Simulation summary

cubic In₂O₃ (space group Ia-3) in which Mo replaces 3.12% of the In atoms (9.5×10²⁰ cm⁻³), neutral dopant in a periodic supercell, site coordinated by 6 O, undoped r2SCAN lattice parameters, site symmetry -3, without SOC
functional: HSE06 on r2SCAN geometries
remark: not checked against measurements; another form is close in energy, and other methods may prefer it
calculated centre of gravity of the majority-spin impurity band in the band gap above the top of the valence band: 2.43 eV
calculated lowest energy of the dopant-induced majority-spin band in the gap, referenced to the top of the valence band: 2.34 eV
calculated top of the spin-up (majority) in-gap impurity band, referenced to the valence band top: 2.47 eV
proportion of majority-spin in-gap impurity band states occupied by electrons: 100 %
Mo contribution to the majority-spin impurity band in the band gap: 78 %
contribution of the atoms neighboring Mo to the majority-spin in-gap impurity band: 11 %

P63mc AlN containing 1.3×10²¹ cm⁻³ of Si_Al substitutional defects (2.78% of Al sites), periodic charge-neutral dopants, lattice of the undoped crystal from r2SCAN, site point group m, no spin-orbit coupling
functional: TASK on r2SCAN geometries
remark: not checked against measurements; another form is close in energy, and other methods may prefer it
calculated centre of gravity of the majority-spin impurity band in the band gap above the top of the valence band: 4.70 eV
calculated lowest energy of the dopant-induced majority-spin band in the gap, referenced to the top of the valence band: 4.55 eV
calculated top of the spin-up (majority) in-gap impurity band, referenced to the valence band top: 4.78 eV
proportion of majority-spin in-gap impurity band states occupied by electrons: 100 %
Si contribution to the majority-spin impurity band in the band gap: 21 %
contribution of the atoms neighboring Si to the majority-spin in-gap impurity band: 32 %

γ-InSe (R3m) with 2 at.% of the In sublattice occupied by Ge (3.4×10^20 cm^-3), bulk layered, fixed cell of the undoped crystal (r2SCAN+rVV10), periodic neutral dopants, upper-half site (along z) with 3 Se and 1 In nearest neighbors, 3m site, SOC excluded
functional: LAK on r2SCAN+rVV10 geometries
remark: not checked against measurements; another form is close in energy, and other methods may prefer it
calculated centre of gravity of the majority-spin impurity band in the band gap above the top of the valence band: 0.87 eV
calculated lowest energy of the dopant-induced majority-spin band in the gap, referenced to the top of the valence band: 0.71 eV
calculated top of the spin-up (majority) in-gap impurity band, referenced to the valence band top: 0.90 eV
proportion of majority-spin in-gap impurity band states occupied by electrons: 100 %
Ge contribution to the majority-spin impurity band in the band gap: 22 %
contribution of the atoms neighboring Ge to the majority-spin in-gap impurity band: 49 %